Q: What does MS-B86bl give for Hg1 S1 Se2 Zn2 (space group P3m1, #156) (remark: doubtful: the gap is so narrow that the bands may be inverted)?
A: The hole effective mass (harmonic mean over directions) is 0.137 m_e.

Task: estimate the vdW-DF2 result for NaCl-type CsF (under biaxial strain of +0.75% in the (001) plane) (remark: doubtful).
Answer: hole effective mass (harmonic mean over directions) 2.086 m_e

Task: estimate the r²SCAN result for Ba6ZrSe5O3 (space group Fmm2).
Answer: hole effective mass (harmonic mean over directions) 1.433 m_e

Task: estimate the r²SCAN result for Ga1 Ge1 O3 (space group P-31m, #162).
Answer: hole effective mass (harmonic mean over directions) 0.531 m_e

Task: estimate the r2SCAN+D3(BJ)-ATM result for Cd3 Hg3 Se2 Te4 (space group C222, #21) (remark: doubtful: the gap is so narrow that the bands may be inverted).
Answer: hole effective mass (harmonic mean over directions) 0.070 m_e

Q: What does r²SCAN give for As2 Br1 C1 Cl1 Sr2 (space group Cm, #8)?
A: The hole effective mass (harmonic mean over directions) is 0.738 m_e.

Q: What does LDA give for Ga1 O1 P1 S3 (space group P1, #1) (remark: doubtful)?
A: The hole effective mass (harmonic mean over directions) is 1.014 m_e.

Q: What does GGA-PBEsol give for CaIn2TiO6 (space group R3) (remark: doubtful)?
A: The hole effective mass (harmonic mean over directions) is 3.717 m_e.

Q: What does r²SCAN give for corundum Ir2O3?
A: The hole effective mass (harmonic mean over directions) is 4.731 m_e.

Task: estimate the GGA-PBEsol result for Br1 Cd1 Cl5 Rb1 Y1 (space group P1, #1) (remark: doubtful).
Answer: hole effective mass (harmonic mean over directions) 5.753 m_e

Task: estimate the r²SCAN result for C1 F1 N2 Y1 (space group Cmcm, #63).
Answer: hole effective mass (harmonic mean over directions) 0.902 m_e, arithmetic mean of the Voigt and Reuss shear moduli 54.53 GPa, polycrystalline Young's modulus (Hill) 136.6 GPa, Hill-averaged Poisson ratio 0.252 and polycrystalline longitudinal elastic wave velocity vl 6.276 km s⁻¹

Q: What does r2SCAN+D3(BJ)-ATM give for Hf2SnS4Se2 (space group P-3m1)?
A: The hole effective mass (harmonic mean over directions) is 0.555 m_e.

Q: What does r²SCAN give for AsSeBr (space group P21/m)?
A: The hole effective mass (harmonic mean over directions) is 1.147 m_e.

Q: What does GGA-PBEsol give for Cd1 Ga4 P4 Se1 (space group R3m, #160)?
A: The hole effective mass (harmonic mean over directions) is 0.220 m_e.

Task: estimate the r2SCAN+D3(BJ) result for H2 In1 S2 Tl1 (space group P-1, #2).
Answer: hole effective mass (harmonic mean over directions) 2.080 m_e, arithmetic mean of the Voigt and Reuss shear moduli 7.07 GPa, polycrystalline Young's modulus (Hill) 17.85 GPa, max. Γ phonon freq. (computed cell) 4346 cm-1, energy relative to the composition-weighted average of InHS and TlHS in their P-1 forms -25.79 meV atom⁻¹ and Hill-averaged Poisson ratio 0.262

Task: estimate the r²SCAN result for Hg1 Na2 Si1 Te4 (space group I-42m, #121).
Answer: hole effective mass (harmonic mean over directions) 0.879 m_e

Task: estimate the r²SCAN result for Ba1 Mo2 O8 Pb1 (space group I-4, #82).
Answer: hole effective mass (harmonic mean over directions) 2.534 m_e, max. Γ phonon freq. (computed cell) 901.1 cm-1 and energy relative to the composition-weighted average of PbMoO4 and BaMoO4 in their I41/a forms 6.391 meV atom⁻¹

Q: What does mTASK give for Mg2 O7 Sr1 Ti2 (space group Imm2, #44)?
A: The hole effective mass (harmonic mean over directions) is 1.569 m_e.

Task: estimate the LDA result for Ge1 In1 O3 (space group P-31m, #162).
Answer: hole effective mass (harmonic mean over directions) 0.808 m_e, arithmetic mean of the Voigt and Reuss shear moduli 45.35 GPa, polycrystalline Young's modulus (Hill) 120.3 GPa, elastic stiffness constant C11 219.9 GPa, elastic stiffness constant C12 91.92 GPa and elastic stiffness constant C13 74.06 GPa

Q: What does LDA give for Al1 As1 P1 Y1 (space group P3m1, #156)?
A: The hole effective mass (harmonic mean over directions) is 1.302 m_e.

Task: estimate the GGA-PBEsol result for ordered Cd0.2Mg0.8S0.4Se0.6 (space group R3m, #160).
Answer: hole effective mass (harmonic mean over directions) 0.548 m_e, arithmetic mean of the Voigt and Reuss shear moduli 16.06 GPa, polycrystalline Young's modulus (Hill) 43.69 GPa, elastic stiffness constant C11 79.06 GPa and elastic stiffness constant C12 41.06 GPa

Task: estimate the HSE06 result for Bi1 Ga1 O6 Zn2 (space group R3, #146) (remark: doubtful).
Answer: hole effective mass (harmonic mean over directions) 2.719 m_e

Task: estimate the LDA result for Br4 Cs2 I2 Te1 (space group C2/m, #12) (remark: doubtful).
Answer: hole effective mass (harmonic mean over directions) 1.500 m_e

Task: estimate the GGA-PBEsol result for Li2 S1 Sc2 Se4 Zn1 (space group Cm, #8) (remark: doubtful).
Answer: hole effective mass (harmonic mean over directions) 1.056 m_e

Task: estimate the GGA-PBEsol result for As2 Ge1 O5 (space group Cmc2_1, #36).
Answer: hole effective mass (harmonic mean over directions) 1.796 m_e

Task: estimate the GGA-PBEsol result for Mg2Zn2STe2Se (space group Pm).
Answer: hole effective mass (harmonic mean over directions) 0.488 m_e, arithmetic mean of the Voigt and Reuss shear moduli 18.62 GPa, polycrystalline Young's modulus (Hill) 49.65 GPa, max. Γ phonon freq. (computed cell) 341.1 cm-1, energy relative to the composition-weighted average of Mg2Zn2STe3 and Mg2Zn2SSe3 in their Pmm2 forms 5.396 meV atom⁻¹ and Hill-averaged Poisson ratio 0.333

Task: estimate the r²SCAN result for Ti2N2O (space group Cmc21) (remark: doubtful).
Answer: hole effective mass (harmonic mean over directions) 2.052 m_e

Q: What does HSE06+D3(BJ) give for As2 Cl2 O6 Ti1 (space group P-3, #147) (remark: doubtful)?
A: The hole effective mass (harmonic mean over directions) is 2.813 m_e.

Q: What does GGA-PBEsol give for Ba2 C4 Ca1 Cd1 O12 (space group Pm, #6) (remark: doubtful)?
A: The hole effective mass (harmonic mean over directions) is 2.481 m_e.

Task: estimate the r2SCAN+D3(BJ) result for O9 Se4 (space group R-3, #148).
Answer: hole effective mass (harmonic mean over directions) 4.399 m_e and max. Γ phonon freq. (computed cell) 854.5 cm-1

Task: estimate the GGA-PBEsol result for ordered KAl0.5Ga0.5S2 (space group C2, #5).
Answer: hole effective mass (harmonic mean over directions) 1.589 m_e, arithmetic mean of the Voigt and Reuss shear moduli 9.71 GPa, polycrystalline Young's modulus (Hill) 24.60 GPa, max. Γ phonon freq. (computed cell) 465.9 cm-1, energy relative to the composition-weighted average of KAlS2 and KGaS2 in their C2/c forms 1.914 meV atom⁻¹ and Hill-averaged Poisson ratio 0.266

Q: What does GGA-PBEsol give for Ag3SO4F (space group P-43m)?
A: The hole effective mass (harmonic mean over directions) is 1.321 m_e, the arithmetic mean of the Voigt and Reuss shear moduli is 3.47 GPa, the polycrystalline Young's modulus (Hill) is 10.26 GPa, the elastic stiffness constant C11 is 79.89 GPa and the elastic stiffness constant C12 is 71.91 GPa.